First-principles data

Formula	Space group	Functional	Remark	Top optical phonon [cm⁻¹]
CuScSnSeS2	Cmcm, #63	r²SCAN	has imaginary modes; without LO-TO splitting	298
cobalt hexafluorozirconate	R-3m, #166	r2SCAN+U	has imaginary modes; without LO-TO splitting	660
Sr5Ta5O17	Pnnm, #58	r²SCAN	has imaginary modes; without LO-TO splitting	852
Tm(SeO3)Cl	Pnma, #62	r²SCAN	without LO-TO splitting	882
Cd2P3I	C2/c	r²SCAN	without LO-TO splitting	461
MgAlF6	Fm-3m	r²SCAN	without LO-TO splitting	623
Ni2Sc2O7	Fd-3m, #227	r2SCAN+U	without LO-TO splitting	733
BaAg(SeO3)2	C2/c	r²SCAN	without LO-TO splitting	843